Crystal, Symmetry, Functional, Result
Ba2Pd4In3Sb, P-4m2, DFT (r2SCAN), reflectivity (450 nm) 41 %; reflectivity (550 nm) 64 %; reflectivity (633 nm) 71 %; reflectivity (650 nm) 71 %
Sc3FeSn3, C2/m, DFT (r2SCAN), Sc 3d partial density of states at the Fermi level per eV per Sc atom 0.72; Fe 3d partial density of states at the Fermi level per eV per Fe atom 0.78; Sn 5s partial density of states at the Fermi level per eV per Sn atom 0.009; Sn 5p partial density of states at the Fermi level per eV per Sn atom 0.19
C₂₆H₃₂Cl₄N₄O₂Pt, P1̄, r²SCAN+rVV10, ΔHf -0.15 eV/atom
Ti₂Nb₂C₃ (titanium niobium carbide), C2/m, DFT (r2SCAN), free-carrier plasma energy without interband screening 3.34 eV; lowest bare plasma energy over all polarisations 2.82 eV; ħω of the lowest plasmon 22.52 eV; solar absorptivity of the opaque material 46 %; T_lum (film thickness 10 nm) 26 %; hyperbolic window width 0.00 eV